{"compound": "amorphous InGaZnO4 cooled from the melt at 3 K/ps", "system": "Zn atom (bonded to 4 O; 3.50 Å from the defect) at an O vacancy holding one H (charge -1; as H on metal; the missing O was bonded to 3 Ga; nearest metals Ga at 1.9 Å, Ga at 2.4 Å, Ga at 2.5 Å, Ga at 2.7 Å and Zn at 3.4 Å)", "method": "DFT (r2SCAN)", "remark": "such values missed their lab check; a learned potential made the glass; it may ionize in a larger cell; metals trap two of the electrons, and in HSE06 such forms are almost never as stable as charge +1", "⁶⁷Zn quadrupole coupling C_Q (eQV_zz/h) [MHz]": 29.6, "asymmetry η_Q of the quadrupole coupling tensor": 0.70}